Computed values

formula & symmetry & system & theory & remark & result & measured \\
\hline
Ti2Mo2CN3 & P3m1, no. 156 & -1% [0001] uniaxial strain & DFT-PBE & - & mean atomic volume 10.0 A^3/atom & - \\
FeAlO3 & R32 & - & rigid-ion Morse (force field) & - & Hill shear modulus 126.8 GPa; Young's modulus E in the Hill approximation 325.8 GPa; isotropic Poisson ratio (VRH) 0.285; speed of sound (longitudinal, polycrystalline) 9.286 km s⁻¹; aggregate shear-wave velocity VS 5.091 km s⁻¹; Debye temperature derived from elastic moduli 815.9 K & - \\
orthorhombic tridymite (silica) & C2221, no. 20 & - & MS2 & - & electron effective mass 0.55 m0 & SiO2 (amorphous): electron mass 0.5 m_e (film, tunnelling effective mass, thermally grown thin oxide, Fowler-Nordheim tunnelling) \\
MgCdW2O8 & P2, no. 3 & +2.4% [001] uniaxial strain & DFT-PBE & - & E_strain 3.643 meV atom⁻¹; uniaxial stress (+ tensile, − compressive) 4.118 GPa & - \\
In2GaAlO6 & Cm, no. 8 & - & MACE-MPA-0 (machine-learned potential) & - & mean atomic volume 12.3 A^3/atom & - \\
CsKAgInCl6 & P42/mmc, no. 131 & - & PET-OMat-S (machine-learned potential) & - & B0 22 GPa & - \\
HgCdSeTe & P3m1 & - & MACE-MPA-0 (machine-learned potential) & - & mean atomic volume 33.6 A^3/atom & - \\
Ba3ZrTi2O9 & P4/mmm, no. 123 & (001) plane strained biaxially by +0.5% & PET-MAD-S 1.6 (machine-learned potential) & - & mean atomic volume 13.6 A^3/atom & - \\
Si & I-43m & +2.4% uniaxial strain along [001] & DFT-PBE & without LO-TO splitting & highest optical phonon frequency at Γ 503 cm⁻¹ & unstrained Si (diamond, Fd-3m): highest zone-centre phonon 519.5 cm⁻¹ (Raman) \\
nickel chloride & - & 2D sheet & DFT-PBE & without LO-TO splitting & highest optical phonon frequency at Γ 268 cm⁻¹ & - \\
Ge2InSbTe5 & Cm & +4.5% biaxial strain in the (100) plane & DFT-PBE & - & mean atomic volume 35.5 A^3/atom & - \\
tetragonal PbTiO3 & P4mm & +2.4% biaxial strain in the (100) plane, other dimensions held & GW (G0W0 from LDA) & - & calculated band-gap energy 3.63 eV & - \\
IrPtGeSi & Pm, no. 6 & - & PET-OMAD-S (machine-learned potential) & without LO-TO splitting & highest optical phonon frequency at Γ 403 cm⁻¹ & - \\
ZnN2O6 & Pa-3 & - & DFT-PBEsol & - & volumetric mass density 3.001 g/cm³; average nearest-neighbor distance 1.350 Å; unit-cell edge length a 7.484 Å; avg. NN distance at the Zn site (6 neighbors) 2.115 Å & - \\
K4CuAlF8 & C2/m, no. 12 & (001) plane strained biaxially by -1% & PET-OMat-S (machine-learned potential) & - & E_strain 0.824 meV atom⁻¹; average in-plane normal stress (+ tensile, − compressive) -0.806 GPa & - \\
calcium trisulfide & Pmm2, no. 25 & - & DFT-PBE & doubtful & N(E) within ~0.2 eV of EF 0.159 states/eV per atom; mean Fermi velocity ⟨vF⟩ 13.71 10⁵ m/s & - \\